Computed values

At the HSE06 on r2SCAN geometries level, an O atom (bonded to 2 Ga and 1 Zn; 3.37 Å from the defect) at an O vacancy (charge +2; the missing O was bonded to 2 In and 1 Zn; nearest metals In at 2.0 Å, In at 2.1 Å, Zn at 2.8 Å, Zn at 3.5 Å and Ga at 3.6 Å) in amorphous InGaZnO$_{4}$ (remark: such values missed their lab check; a learned potential made the glass; includes a lasting rearrangement of the glass) shows a ¹⁷O quadrupolar coupling constant C_Q of 5.80 MHz.